Calculations on NiAsF in P21, No. 4 with r²SCAN and PBEsol+U yield a strongest infrared line of 426 cm-1, a strongest infrared line's intensity of 317 km/mol, a total infrared intensity of 762 km/mol and a highest polar longitudinal frequency of 484 cm-1.
With r²SCAN and HSE06, we obtain for double perovskite Ba2HoRuO6 a strongest infrared line of 535 cm-1, a strongest infrared line's intensity of 6757 km/mol, a total infrared intensity of 12810 km/mol and a highest polar longitudinal frequency of 718 cm-1.
With r²SCAN+rVV10 and r²SCAN, we obtain for K3VS4 in Pnma, No. 62 a strongest infrared line of 487 cm-1, a strongest infrared line's intensity of 507 km/mol, a total infrared intensity of 1903 km/mol and a highest polar longitudinal frequency of 517 cm-1.
Calculations on CsIn5S8 in C2/m, No. 12 with r2SCAN yield a strongest infrared line of 207 cm-1, a strongest infrared line's intensity of 1272 km/mol, a total infrared intensity of 5890 km/mol and a highest polar longitudinal frequency of 349 cm-1.
With r²SCAN+U and HSE06, we obtain for ZrVF6 in Fm-3m, No. 225 a strongest infrared line of 518 cm-1, a strongest infrared line's intensity of 2607 km/mol, a total infrared intensity of 3035 km/mol and a highest polar longitudinal frequency of 652 cm-1.
Calculations on demicheleite-(I) (BiSI) in Pnma with r²SCAN+rVV10 and r²SCAN yield a strongest infrared line of 192 cm-1, a strongest infrared line's intensity of 376 km/mol, a total infrared intensity of 1012 km/mol and a highest polar longitudinal frequency of 299 cm-1.
Calculations on BaZnPF in P4/nmm, No. 129 with r2SCAN yield a strongest infrared line of 194 cm-1, a strongest infrared line's intensity of 1049 km/mol, a total infrared intensity of 1741 km/mol and a highest polar longitudinal frequency of 366 cm-1.
Calculations on ZnNi9O10 in P-1 with r²SCAN+U and HSE06 yield a strongest infrared line of 369 cm-1, a strongest infrared line's intensity of 3159 km/mol, a total infrared intensity of 11274 km/mol and a highest polar longitudinal frequency of 591 cm-1.